Q: What does LAK on r2SCAN geometries give for an In atom (bonded to 6 O; 3.02 Å from the defect) at interstitial H (charge -1; as a hydroxyl; nearest metals Zn at 2.3 Å, In at 2.6 Å, Zn at 2.9 Å, In at 2.9 Å and Ga at 2.9 Å) in amorphous InGaZnO4 with a low mass density of 5.53 g cm⁻³ (remark: such values missed their lab check, which had only other elements; a learned potential made the glass; metals trap two of the electrons, and in HSE06 such forms are almost never as stable as charge +1)?
A: The ¹¹⁵In quadrupolar coupling constant C_Q is -250 MHz.